TiHf2CN2 [#156], S substitutional on C (S_C), sublattice concentration 1/4 / DFT-LDA (remark: doubtful: it includes the strain energy of another functional's geometry) / substitutional energy -0.02 eV
BeZrSi [#194], Al substitutional on Si (Al_Si), sublattice concentration 1/8 / DFT-LDA (remark: doubtful: it includes the strain energy of another functional's geometry) / substitutional energy 1.41 eV
HfPN3 [#38], Si substitutional on P (Si_P), sublattice concentration 1/6 / PET-OMat-S (machine-learned potential) / substitutional energy -0.36 eV
antifluorite Li2Se [Fm-3m], I substituting for Se, 1 in 16 / DFT (PBE) / substitutional energy 2.27 eV